DFT results

Ni(NH₃)₄(SCN)₂ (C2/m, #12) was studied in r2SCAN+rVV10, where its N–H nearest-neighbor distance equals 1.02 Å, its C–N nearest-neighbor distance equals 1.17 Å, its C–S nearest-neighbor distance equals 1.63 Å and its Ni–N nearest-neighbor distance equals 2.04 Å.
Within r2SCAN+rVV10 shifted to the HSE06 gap, RbCrTe2 (P-3m1) is found to have a n(E ⊥ c) at 589 nm of 3.08 and a n (E ∥ c, λ = 589 nm) of 3.37.
Ru₃TiBa₄O₁₂ (R3̄m, #166) was studied in DFT-r2SCAN, where its compression modulus equals 133 GPa.
C₁₈H₂₈Cl₄N₄O₁₀S₂Zn (P1̄, #2) was studied in r2SCAN+rVV10, where its S quadrupolar coupling magnitude equals 4.86 MHz and its highest S NQR frequency equals 2.72 MHz.
Within DFT-r2SCAN, CaSbS₃ (Pnma, #62) is found to have a bare Drude plasma energy of 2.39 eV, a lowest of the three principal unscreened plasma energies of 1.47 eV, a lowest plasmon excitation energy of 18.20 eV, an αs (opaque sample) of 66 %, a visible light transmittance of a 10 nm film of 49 % and a bandwidth of hyperbolic dispersion of 0.00 eV.
Within DFT-HSE06, manganotapiolite (manganese tantalate) is found to have a largest absolute integrated magnetization in any Mn atomic sphere of 4.22 μB.
Within r2SCAN+rVV10, C₃₀H₄₀S₈ (P1̄, #2) is found to have a mean atomic volume of 10.0 A^3/atom.
Ga₂Ru₂CaB (P4/mmm, #123) was studied in DFT-r2SCAN, where its average imaginary part of the interband relative permittivity (800–2500 nm) equals 19.
Within DFT-r2SCAN, Ba₉Ge₃N₂ (P3̄m1, #164) is found to have a mean Bader basin volume V_Bader of Ba of 31.1 Å3, a mean Bader basin volume V_Bader of Ge of 54.1 Å3 and a mean Bader basin volume V_Bader of N of 17.1 Å3.
Within DFT-r2SCAN, La2RhPd3Al4 (P-4m2) is found to have a formation energy of -0.90 eV/atom.
Within DFT-HSE06, CdTlLiSe₃ (Cm, #8) is found to have a theoretical energy band gap of 1.43 eV.
Within DFT-r2SCAN, Sc4Ni2RhZn (R-3m) is found to have a bare Drude plasma energy of 4.71 eV, a lowest plasmon excitation energy of 13.38 eV, a −ε′/ε″ (633 nm) of 0.14, an αs (opaque sample) of 42 %, a visible light transmittance of a 10 nm film of 43 % and a bandwidth of hyperbolic dispersion of 0.00 eV.